We ran r2SCAN meta-GGA on NiFe4Te4 (I4/m) and found that its net magnetic moment μ is 0.00 μB/atom.
When Hf3ZnC2Bi (C2/m) is calculated with r2SCAN meta-GGA, the net magnetic moment μ is 0.00 μB/atom.
We ran r2SCAN meta-GGA on Cu24Al7Pb intermetallic (Fm-3m, #225) and found that its net magnetic moment μ is 0.00 μB/atom.
We ran r2SCAN meta-GGA on HgCdIn6Ge6Sb2O28 (C2/m, #12) and found that its net magnetic moment μ is 0.00 μB/atom.
We ran r²SCAN+rVV10 on the indium aluminum arsenide InAl2As3 (Pmn2_1, #31) and found that its net magnetic moment μ is 0.00 μB/atom.
We ran r²SCAN+rVV10 on K2La3Co8Ge8 (I4/mmm) and found that its net magnetic moment μ is 0.00 μB/atom.
We ran r2SCAN meta-GGA on the manganese arsenide MnAs2 (Pa-3, #205) and found that its net magnetic moment μ is 1.00 μB/atom.
We ran r2SCAN meta-GGA on the bismuth niobium nitride Bi3Nb8N6 (P-3, #147) and found that its net magnetic moment μ is 0.00 μB/atom.
When the indium aluminum oxide InAlO3 (R-3, #148) is calculated with HSE06 hybrid DFT, the net magnetic moment μ is 0.00 μB/atom.
We ran r²SCAN+rVV10 on the sodium gallium antimonide NaGaSb2 (P2_1/c, #14) and found that its net magnetic moment μ is 0.00 μB/atom.
We ran HSE06 hybrid DFT on the barium gold oxide BaAu2O4 (Cmmm, #65) and found that its net magnetic moment μ is 0.00 μB/atom.
When LiGa3As2S2 (P-4m2) is calculated with r2SCAN meta-GGA, the net magnetic moment μ is 0.00 μB/atom.
When Mg3Zn5Mo8O31(O2) (Pm, #6) is calculated with HSEsol, the net magnetic moment μ is 0.00 μB/atom.
We ran r2SCAN meta-GGA on UCN (C2/m, #12) and found that its net magnetic moment μ is 0.00 μB/atom.
When KBa7V4O16TeI (Cm, #8) is calculated with r2SCAN meta-GGA, the net magnetic moment μ is 0.00 μB/atom.
When the tin molybdenum oxide Sn2MoO7 (P2_1/c, #14) is calculated with r²SCAN+rVV10, the net magnetic moment μ is 0.00 μB/atom.